First-principles data

Ag3In2GaO6 in C2/m; DFT-LDA; formation energy: -1.37 eV/atom
MgHg3STe3 in Amm2; WC (remark: doubtful: it includes the strain energy of another functional's geometry); formation energy: -0.31 eV/atom